At the HSE06 level, LuZrBi in #129 shows a calculated band gap of 0.00 eV. According to PBEsol, BaPtCdGa2 in #119 (in the unit cell of BaPtZnGa2) has a calculated band gap of 0.00 eV. According to r2SCAN, In3P2As in #115 (ordered P-4m2 structure with 44% unlike-atom pairs) has a volume per atom of 26.6 A^3/atom. At the PBEsol level, CsS3Br in #160 shows a D_calc of 3.150 g/cm³, an average distance from each atom to its closest neighbor of 2.572 Å, a unit-cell edge length a of 7.334 Å, a c-axis lattice parameter of 10.49 Å and an average Br-site bond length (3 nearest neighbors) of 3.019 Å. At the r2SCAN level, Co3CuAl4 in #10 (+3.6% uniaxial deformation along [001], cell otherwise fixed) shows an average distance from each atom to its closest neighbor of 2.456 Å, a shortest Co nearest-neighbour distance of 2.440 Å and a longest Co bond length in the first coordination shell of 2.949 Å. At the PBEsol level, HfTaGe in #139 shows an E_form of -0.62 eV atom⁻¹. According to LDA, NiAgAl3 in Cm (on the lattice of NiAgIr3) has a calculated band gap of 0.00 eV. According to LDA, Li3SbO4 in I4/mmm (remark: doubtful: it includes the strain energy of another functional's geometry) has an E_form of -2.09 eV atom⁻¹. At the PBEsol level, Ni4Co2AuIn3 in #6 shows a shortest Co nearest-neighbour distance of 2.335 Å and a longest Co bond length in the first coordination shell of 3.097 Å. According to TASK, SiH3F in #14 (under +0.75% shear between [001] and [010]) has a calculated Eg (direct) of 8.753 eV. According to r²SCAN+D3(BJ)-ATM, C18H12N2S2 in #2 has a volume per atom of 10.5 A^3/atom. According to WC, Nb3MoRu2 in P4/mmm (remark: doubtful: the k-mesh, or the interpolation on it, may be too coarse) has a N(E) within ~0.2 eV of EF of 0.788 states/eV per atom.